Computed values

We ran PBEsol ΔSCF on r²SCAN+rVV10 geometries on a C atom (in a molecule with no bond to the surface; bonded to 3 H and O; one of 3 alike) of intact adsorbed Si(nPr)(OMe)3 on amorphous SiO2 with a surface Si-CH3 density of 4.1 nm⁻² (adsorbed at an areal density of 0.69/nm²) (remark: not checked against measurements; one small patch, and a learned potential made the glass) and found that its core-level C 1s binding-energy shift (relative to C bonded to 3 H and O in gaseous Si(nPr)(OMe)3) is -0.71 eV.